{"compound": "SnGeSSe", "space_group": "P21/m", "method": "LDA (VWN)", "remark": "doubtful", "electron effective mass [m_e]": 0.33}